PET-OMat-S (machine-learned potential) run on CGe4Si4Sn (space group No. 8), +2.25% (100) biaxial strain, out-of-plane dimension fixed finished: elastic strain energy = 10.96 meV per atom, mean in-plane stress σ_∥ (positive = tensile) = 3.643 GPa
EAM (force field) run on Ta-Ti-W compound TaTiW4 (space group No. 12), [010] axis strained by +1.6%, remaining dimensions unchanged finished: elastic strain energy = 4.879 meV per atom, applied uniaxial stress (σ > 0 for tension) = 5.840 GPa
LDA run on ilmenite CdO3Sn (space group No. 148), -2% strain applied along the [11-20] axis finished: elastic strain energy = 2.741 meV per atom, applied uniaxial stress (σ > 0 for tension) = -3.328 GPa
MACE-MPA-0 (machine-learned potential) run on Co-Pt-Ni-Al compound Co2Pt2NiAl5 (space group No. 38), [010] axis strained by +2.4%, remaining dimensions unchanged finished: elastic strain energy = 6.284 meV per atom, applied uniaxial stress (σ > 0 for tension) = 6.218 GPa
r2SCAN run on ordered Sn0.5Ge0.5Se0.5Te0.5 (space group No. 160), (10-10)-plane biaxial strain: +1% finished: elastic strain energy = 0.827 meV per atom, mean in-plane stress σ_∥ (positive = tensile) = 0.496 GPa
r2SCAN run on As2Ga2InP (space group No. 156), +3% (0001) biaxial strain, out-of-plane dimension fixed finished: elastic strain energy = 20.77 meV per atom, mean in-plane stress σ_∥ (positive = tensile) = 4.456 GPa
r2SCAN-L run on calcium gold antimonide CaAuSb (space group No. 186), (10-10)-plane biaxial strain: +0.8% finished: elastic strain energy = 0.700 meV per atom, mean in-plane stress σ_∥ (positive = tensile) = 0.579 GPa
PET-OMat-S (machine-learned potential) run on TiV2CrC4 (space group R3m), -0.75% biaxial strain in the (0001) plane finished: elastic strain energy = 1.776 meV per atom, mean in-plane stress σ_∥ (positive = tensile) = -4.208 GPa
r2SCAN run on tungsten nitride WN (space group No. 186), (0001)-plane biaxial strain: +0.8% (remark: doubtful) finished: elastic strain energy = 2.274 meV per atom
r2SCAN run on lead tin sulfide Pb2SnS3 (space group No. 59), (001)-plane biaxial strain: +1% finished: elastic strain energy = 2.049 meV per atom, mean in-plane stress σ_∥ (positive = tensile) = 1.284 GPa
PET-OMat-S (machine-learned potential) run on Co-Pt-Cu compound CoPtCu5 (space group No. 8), (001)-plane biaxial strain: +2% finished: elastic strain energy = 7.195 meV per atom, mean in-plane stress σ_∥ (positive = tensile) = 4.612 GPa
PBEsol run on Ti-Co-Al compound Ti3Co5Al2 (space group No. 123), +2.4% (001) biaxial strain, out-of-plane dimension fixed finished: elastic strain energy = 16.03 meV per atom, mean in-plane stress σ_∥ (positive = tensile) = 8.999 GPa